First-principles data

compound & space group & case & method & shortest Sb···Sb pair distance d_min [Å] \\
\hline
Ga7Al7Sb2As12 & #1 & small pair separation & DFT (PBEsol) & 4.102 \\
Sn2Pt2S2SbSe5 & Cm & far pair & PBE+D3(BJ) & 6.181 \\